DFT results

With HSE06@PBE, we obtain for Rb2N2O3Se2S (space group Pm) (-0.8% (001) biaxial strain) a calculated VBM–CBM gap of 1.98 eV.
Calculations on ordered W0.5Mo0.5STe (space group P3m1) (+4.5% (0001) biaxial strain) with HSE06@PBE yield a calculated VBM–CBM gap of 0.54 eV.
With GGA-PBEsol, we obtain for In2GaPAs2 (space group P3m1) (+3% uniaxial strain along [0001]) a volume of 25.9 Å3/atom.
With PBE+D3(BJ), we obtain for PbCdSSe (space group P3m1) an E_form of -0.41 eV per atom.
Calculations on ordered NaCl0.6I0.4 (space group C2/m) with GGA-PBE yield a volume of 27.8 Å3/atom.
With B3LYP, we obtain for Pb2GeSiO8 (space group Cmm2) (on the lattice of Sn2GeSiO8) a calculated min. direct gap of 2.454 eV.
Calculations on ordered W0.5Mo0.5O3 (space group Amm2) (shear strain of +3.38% between the [010] and [001] directions) with MACE-MPA-0 (machine-learned potential) yield a strain energy Es of 1.495 meV per atom and a shearing stress of 1.054 GPa.
With GGA-PBEsol, we obtain for MoCo2 (space group Fd-3m) (under uniaxial strain of +1.5% in the [001] direction) a volume of 11.8 Å3/atom.
With r²SCAN, we obtain for PdRu3GeSi3 (space group Pm) a density of states N(E) averaged over approximately EF ± 0.2 eV of 0.444 states/eV per atom.
Calculations on Sc2S2Se (space group I-4m2) (pressurized to 6 GPa) with PW91 yield a volume of 22.5 Å3/atom.
With MACE-MPA-0 (machine-learned potential), we obtain for Cd2Bi (space group P-6m2) an E_form of 0.09 eV per atom.
Calculations on Sr2ZrRuO6 (space group Pmna) with SevenNet-l3i5 (machine-learned potential) yield a lowest q = 0 optical phonon frequency ν_opt (minus sign if imaginary) of -98.97 cm⁻¹.